First-principles data

the cobalt gallium boride Co$_{21}$Ga$_2$B$_6$ (Fm-3m, No. 225) was studied in r²SCAN, where its maximum local moment m$_{max}$ equals 2.09 Bohr magnetons, its μ_0M_s equals 1.08 T, its absolute spin polarisation at the Fermi level equals 59 % and its FM stabilisation energy against the most favourable competing order equals 26 meV per magnetic atom. Within r²SCAN, double perovskite Gd$_2$MgIrO$_6$ is found to have a maximum local moment m$_{max}$ of 6.86 Bohr magnetons, a μ_0M_s of 1.30 T and a FM stabilisation energy against the most favourable competing order of -5 meV per magnetic atom. the lanthanum iron silicide LaFeSi (P4/nmm, No. 129) was studied in r²SCAN, where its maximum local moment m$_{max}$ equals 2.42 Bohr magnetons, its μ_0M_s equals 0.00 T, its absolute spin polarisation at the Fermi level equals 0.00 % and its FM stabilisation energy against the most favourable competing order equals -166 meV per magnetic atom. Within PBE0, Ba$_4$CaCrSi$_8$B$_4$O$_{28}$ (Fmm2, No. 42) (remark: the magnetic order is undecided) is found to have a maximum local moment m$_{max}$ of 3.12 Bohr magnetons and a μ_0M_s of 0.08 T. Within r2SCAN+U, the potassium nickel fluoride K$_2$Ni$_3$F$_8$ (C2/m, No. 12) (remark: the magnetic order is undecided) is found to have a maximum local moment m$_{max}$ of 1.75 Bohr magnetons, a μ_0M_s of 0.36 T and a FM stabilisation energy against the most favourable competing order of 0.0 meV per magnetic atom. Within r2SCAN+U, the strontium calcium copper oxide SrCa$_{15}$Cu$_{16}$O$_{32}$ (I4/mmm, No. 139) is found to have a maximum local moment m$_{max}$ of 0.55 Bohr magnetons and a μ_0M_s of 0.00 T. Within r²SCAN, the barium manganese oxide BaMn$_3$O$_6$ (C2/m, No. 12) is found to have a maximum local moment m$_{max}$ of 3.23 Bohr magnetons, a μ_0M_s of 0.00 T and a FM stabilisation energy against the most favourable competing order of -53 meV per magnetic atom. the silver manganese vanadium oxide AgMnVO$_4$ (Pnma, No. 62) was studied in r2SCAN+U, where its maximum local moment m$_{max}$ equals 4.15 Bohr magnetons, its μ_0M_s equals 0.00 T and its FM stabilisation energy against the most favourable competing order equals -5 meV per magnetic atom. Within r²SCAN, Na2ReO3 (C2/m) is found to have a maximum local moment m$_{max}$ of 1.44 Bohr magnetons, a μ_0M_s of 0.00 T and a FM stabilisation energy against the most favourable competing order of -73 meV per magnetic atom. Within r²SCAN, spinel LiTi$_2$O$_4$ (Fd-3m, No. 227) (remark: the magnetic order is undecided) is found to have a maximum local moment m$_{max}$ of 0.20 Bohr magnetons, a μ_0M_s of 0.09 T, an absolute spin polarisation at the Fermi level of 23 % and a FM stabilisation energy against the most favourable competing order of 4 meV per magnetic atom. Within r2SCAN+rVV10, the gadolinium zinc aluminum germanide GdZnAlGe$_2$ (P3m1, No. 156) (remark: the magnetic order is undecided) is found to have a maximum local moment m$_{max}$ of 7.05 Bohr magnetons, a μ_0M_s of 0.00 T, an absolute spin polarisation at the Fermi level of 0.00 % and a FM stabilisation energy against the most favourable competing order of -1 meV per magnetic atom. Fe$_7$Pd$_6$ intermetallic (Pbam, No. 55) was studied in r²SCAN, where its maximum local moment m$_{max}$ equals 3.08 Bohr magnetons, its μ_0M_s equals 1.48 T, its absolute spin polarisation at the Fermi level equals 48 % and its FM stabilisation energy against the most favourable competing order equals 68 meV per magnetic atom.